| compound | functional | remark | log₁₀ of the forward rate constant kf (s⁻¹) at 200 °C | log₁₀ of the forward rate constant kf (s⁻¹) at 300 °C | log₁₀ of the forward rate constant kf (s⁻¹) at 400 °C | log10 of the reverse rate constant in s⁻¹ at 300 °C, per site at unit coverages | log10 of the reactive uptake coefficient per gas-surface collision at T = 300 °C |
|---|---|---|---|---|---|---|---|
| elementary step cyclo[CH2CH2CH2CH2CHCH]* → cyclo[CH2CH2CH2CHCHCH]* + H* on the Mo(321) surface | harmonic transition-state theory on RPBE//rev-vdW-DF2 | - | 11.2 | 11.6 | 11.9 | 4.3 | -0.3 |
| surface reaction CH2NH_ads → CH2N_ads + H_ads on single-crystal Ru(0001) | harmonic transition-state theory on optB88-vdW//rev-vdW-DF2 | the same calculation in rev-vdW-DF2 missed its lab check on barriers | 6.2 | 7.4 | 8.3 | 1.1 | 0.0 |